formula	symmetry	system	theory	B_0 [GPa]
monoclinic InGa2Al3Sb6	Cm, no. 8	-	PET-MAD-S 1.6 (machine-learned potential)	48
orthorhombic FeNi2	Cmcm, no. 63	-	SevenNet-0 (machine-learned potential)	151
Al2AsSb	P-4m2	-	PBEsol	62
FeCo7	Pmm2	-	EAM (force field)	181
cubic ordered InSb0.75P0.25	P-43m, no. 215	-	PBE	41
hexagonal zirconium ditelluride	P6_3/mmc, no. 194	-	PBE+D3(BJ)	34
TaAl3	I4/mmm	on the lattice of VAl3	PBE	179
monoclinic YGaAl2N4	Pm, no. 6	-	PBEsol	164
hexagonal Ta2NbN3	P-6m2, no. 187	-	PET-OMat-S (machine-learned potential)	317
trigonal ordered In0.25Ga0.75P0.75As0.25	P3m1, no. 156	-	r²SCAN	79
trigonal Mg3O2Se	P-3m1, no. 164	-	PBE	102
tetragonal ordered In0.25Ga0.25Al0.5Sb	P-42m, no. 111	-	PBE	45